Within RPBE-D3//r²SCAN+rVV10, W(NtBu)2(NMe2)2 adsorbed on bare Si0.5Ge0.5(100), with buckled dimers (p(2×2)) (associative (non-dissociative) adsorption at 0.41 nm⁻²) (remark: the same calculation in r2SCAN+rVV10 missed its lab check; partly dissociated, with a bond stretched by over 18%; one random arrangement of the alloy) is found to have an adsorbate binding energy Eb (more negative = stronger binding) of -2.40 eV.

Within rev-vdW-DF2, MoO2I2 adsorbed on Mo/Si-terminated tetragonal MoSi2(110) (remark: this method missed its lab check) is found to have an adsorption energy ΔE_ads (exothermic negative) of -4.47 eV and a formation energy (reference phases: Mo(s), HI(g), H2O(g), H2(g)) of -5.05 eV.

Within HSE06-D3//r²SCAN+rVV10, N2O on hydroxyl-covered rutile SnO2 (110) with μ1-OH and bridging OH densities of 4.7 and 4.7 nm⁻², respectively (associative (non-dissociative) adsorption at 0.78 nm⁻²) (remark: not checked against measurements; depends on the slab's thickness) is found to have an adsorbate binding energy Eb (more negative = stronger binding) of -0.27 eV.

GaMe3 adsorbed on amorphous Ta2O5 with 4.7 OH per nm² (coverage 0.79 per nm², intact) was studied in RPBE-D3//r²SCAN+rVV10 (remark: not checked against measurements; one small patch, and a learned potential made the glass; the surface is metastable, as it has a lower form), where its adsorbate binding energy Eb (more negative = stronger binding) equals -1.05 eV.